DFT results

crystal; functional; remark; result
cadmium oxide (100) covered by Bi2GeO5(100); r²SCAN+rVV10 with HSE06 band edges; -; "Ev(Bi2GeO5) - Ev(CdO) -0.463 eV; Ec(Bi2GeO5) - Ec(CdO) 2.19 eV"
SrPd5(10-10)/aluminum titanate (011) interface; r²SCAN+rVV10; this method failed a lab check: work of separation; interfacial work of separation 0.896 J/m2
Ti3Tc electrode on a-ZrO2; r²SCAN with HSE06 band edges; "a learned potential made the glass; doubtful"; p-type barrier height 4.08 eV
GaSb/AlAs0.0625Sb0.9375 on GaSb(001); HSE06 + spin-orbit coupling; -; "Ec(AlAs0.0625Sb0.9375) - Ec(GaSb) 0.419 eV; Ev(GaSb) - Ev(AlAs0.0625Sb0.9375) 0.493 eV; theoretical energy gap of GaSb 0.589 eV; theoretical energy gap of AlAs0.0625Sb0.9375 1.50 eV"
molybdenum(110)/strontium fluoride (110) (fluorite type); r²SCAN+rVV10 with HSE06 band edges; -; n-type barrier height 2.91 eV
bismuth oxysulfide (011)/potassium lanthanum sulfide (0001) interface, fit 2; r²SCAN+rVV10; -; "interfacial work of separation 0.698 J/m2; minimum atom–atom distance between film and substrate 2.53 Å; interface dipole 2.02 eV"
Fm-3m Cu(111) on 4H SiC(10-10); r²SCAN+rVV10 with HSE06 band edges; this method failed a lab check: a barrier's change between two metals on one substrate; "n-type barrier height 1.84 eV; p-type barrier height 1.31 eV"
strontium metasilicate (10-1) with a platinum(111) overlayer; r²SCAN+rVV10 with HSE06 band edges; this method failed a lab check: a barrier's change between two metals on one substrate; "n-type barrier height 3.16 eV; p-type barrier height 3.30 eV"
zinc thioaluminate (110)/c-BN(110) interface; r²SCAN+rVV10; -; "interfacial work of separation 0.362 J/m2; minimum atom–atom distance between film and substrate 1.98 Å; interface dipole 0.166 eV"
silver contact to Cd2SeTe(001); r2SCAN meta-GGA; -; interface energy E_int 0.574 J/m2
magnesium germanium arsenide (100)/hexagonal molybdenum ditelluride (0001) interface; r²SCAN+rVV10; -; "interfacial work of separation 0.289 J/m2; minimum atom–atom distance between film and substrate 3.13 Å; interface dipole 0.194 eV"
1L-tellurium dioxide/1L-bismuth oxybromide; r²SCAN+rVV10 with HSE06 band edges; -; Ec(TeO2) - Ec(BiOBr) 1.91 eV